isolated neutral V–Br diatomic system, lowest electronic state found, relative to the separated-atom limit / scalar-relativistic Hartree-Fock (remark: not checked against measurements) / interaction energy (0.6 Å apart): 767.8 eV / interaction energy (0.7 Å apart): 474.0 eV / interaction energy (0.8 Å apart): 301.1 eV / interaction energy (0.9 Å apart): 191.8 eV / interaction energy (1 Å apart): 122.8 eV / interaction energy (1.1 Å apart): 79.27 eV
isolated neutral Ne–Rh diatomic system, lowest electronic state found, relative to the separated-atom limit / scalar-relativistic LDA (remark: not checked against measurements) / interaction energy (1.8 Å apart): 1.064 eV / interaction energy (2 Å apart): 0.258 eV / interaction energy (2.2 Å apart): 0.029 eV / interaction energy (2.4 Å apart): -0.056 eV / interaction energy (2.6 Å apart): -0.024 eV / interaction energy (2.8 Å apart): -0.072 eV
isolated neutral Li–Ag diatomic system, lowest electronic state found, relative to the separated-atom limit / scalar-relativistic r²SCAN (remark: not checked against measurements) / interaction energy (0.1 Å apart): 9486.7 eV / interaction energy (0.125 Å apart): 6533.7 eV / interaction energy (0.15 Å apart): 4739.5 eV / interaction energy (0.2 Å apart): 2799.5 eV / interaction energy (0.25 Å apart): 1813.6 eV / interaction energy (0.3 Å apart): 1216.1 eV
isolated neutral N–Ag diatomic system, lowest electronic state found, relative to the separated-atom limit / scalar-relativistic Hartree-Fock (remark: not checked against measurements) / interaction energy (0.15 Å apart): 10785.4 eV / interaction energy (0.2 Å apart): 6315.0 eV / interaction energy (0.25 Å apart): 3942.8 eV / interaction energy (0.3 Å apart): 2574.7 eV / interaction energy (0.35 Å apart): 1758.3 eV / interaction energy (0.4 Å apart): 1251.5 eV
an isolated pair of neutral F and Pb atoms, lowest electronic state found, relative to the separate atoms / scalar-relativistic Hartree-Fock (remark: not checked against measurements) / interaction energy (0.6 Å apart): 648.2 eV / interaction energy (0.7 Å apart): 380.7 eV / interaction energy (0.8 Å apart): 232.1 eV
isolated neutral Be–V diatomic system, lowest electronic state found, relative to the separated-atom limit / scalar-relativistic r²SCAN (remark: not checked against measurements; r2SCAN's free V atom has a configuration that isn't the lowest in CCSD(T)) / interaction energy (2 Å apart): -0.683 eV
an isolated pair of neutral Ni and Br atoms, lowest electronic state found, relative to the separate atoms / scalar-relativistic MP2 (remark: not checked against measurements) / interaction energy (0.9 Å apart): 165.9 eV / interaction energy (1 Å apart): 97.79 eV / interaction energy (1.1 Å apart): 59.05 eV / interaction energy (1.2 Å apart): 35.63 eV / interaction energy (1.3 Å apart): 21.08 eV / interaction energy (1.4 Å apart): 11.80 eV
an isolated pair of neutral Mn and Br atoms, lowest electronic state found, relative to the separate atoms / scalar-relativistic MP2 (remark: not checked against measurements) / interaction energy (2 Å apart): -2.049 eV
isolated neutral Se–Tl diatomic system, lowest electronic state found, relative to the separated-atom limit / scalar-relativistic ωB97M-V (remark: not checked against measurements; lacks spin-orbit coupling, which matters here) / interaction energy (1.8 Å apart): 4.330 eV / interaction energy (2 Å apart): -0.187 eV / interaction energy (2.2 Å apart): -1.954 eV
an isolated pair of neutral Fe and Sr atoms, lowest electronic state found, relative to the separate atoms / scalar-relativistic MP2 (remark: not checked against measurements; less sure, as one determinant describes the pair poorly) / interaction energy (0.6 Å apart): 906.7 eV / interaction energy (0.7 Å apart): 529.2 eV / interaction energy (2 Å apart): 0.759 eV
an isolated pair of neutral Fe atoms, lowest electronic state found, relative to the separate atoms / scalar-relativistic CCSD(T) (remark: not checked against measurements) / interaction energy (0.6 Å apart): 561.3 eV / interaction energy (0.7 Å apart): 303.0 eV / interaction energy (0.8 Å apart): 172.8 eV / interaction energy (0.9 Å apart): 100.2 eV / interaction energy (1 Å apart): 57.47 eV / interaction energy (1.1 Å apart): 32.56 eV
isolated neutral Al–Fe diatomic system, lowest electronic state found, relative to the separated-atom limit / scalar-relativistic r²SCAN (remark: not checked against measurements) / interaction energy (1 Å apart): 55.72 eV / interaction energy (1.1 Å apart): 34.84 eV / interaction energy (1.2 Å apart): 21.80 eV / interaction energy (1.3 Å apart): 13.74 eV / interaction energy (1.4 Å apart): 8.607 eV / interaction energy (1.5 Å apart): 5.203 eV